Calculated properties

Task: estimate the r2SCAN+rVV10 result for 2H-stacked MoS2 (P63/mmc) in which ruthenium substitutes for 4.17% of the molybdenum atoms (impurity density 7.7×10²⁰ cm⁻³) (bulk layered crystal, periodic array of neutral dopants, at the undoped r2SCAN+rVV10 lattice, site symmetry mm2) (remark: not checked against measurements; another form is close in energy, and other methods may prefer it).
Answer: mean bond distance between the ruthenium atom and its first neighbours 2.372 Å, minimum nearest-neighbour distance of Ru 2.314 Å, largest distance from Ru to a nearest neighbor 2.401 Å, Ru displacement from the substitutional site 0.26 Å, average nearest-neighbor distance of the replaced atom in the undoped crystal 2.405 Å and average relative change in lattice parameter for an unconstrained cell 0.020 %